Computed values

At the r2SCAN level, Fe4GaB4(121) surface [Immm] shows a surface energy γ of 1.92 J/m2. At the r2SCAN+rVV10 level, the (02-21) face of (CO2)(TeF6) [R-3] shows a surface energy γ of 0.11 J/m2. At the r2SCAN level, the (100) surface of NaBaHfTaO6 [F-43m] shows a surface energy γ of 1.20 J/m2. According to r2SCAN, ZrNi4In(311) surface [F-43m] has a surface energy γ of 2.00 J/m2. According to r2SCAN, Ni4B3(101) surface [P21/c] (spin-unpolarized) has a surface energy γ of 2.25 J/m2. At the r2SCAN+rVV10 level, the (111) surface of Ag2In2GeSe6 [Cc] shows a surface energy γ of 0.45 J/m2. According to r2SCAN, the (001) surface of SrRu2P2 [I4/mmm] has a surface energy γ of 0.86 J/m2. According to r2SCAN, MgMnO3(11-23) surface [R3c] has a surface energy γ of 1.66 J/m2. At the r2SCAN level, HfTiSi4(115) surface [Amm2] shows a surface energy γ of 1.74 J/m2. According to r2SCAN, TaNi4Be(113) surface [P4/nmm] (spin-unpolarized) has a surface energy γ of 2.55 J/m2. According to r2SCAN, BaThTa4Si4C2(001) surface [P4/mmm] has a surface energy γ of 1.05 J/m2. At the r2SCAN level, Cs3BiV2O8(10-11) surface [P-3m1] shows a surface energy γ of 0.36 J/m2. At the r2SCAN level, Ni3Pt2(20-1) surface [P-1] shows a surface energy γ of 1.81 J/m2. According to r2SCAN, the (100) surface of Gd2Si2O7 [Pnma] has a surface energy γ of 1.01 J/m2. According to r2SCAN, orthorhombic perovskite YGaO3(010) surface has a surface energy γ of 1.43 J/m2. According to r2SCAN, β-Ta(301) surface [P42/mnm] has a surface energy γ of 2.85 J/m2. Measurements on Ta (bcc, Im-3m) find a mean surface energy of 2.9 J/m² (value for 0 K).